DFT results

Calculations on zirconium trihydride (Fm-3m) with PBE yield a net magnetic moment μ of 0.0 μ_B/atom.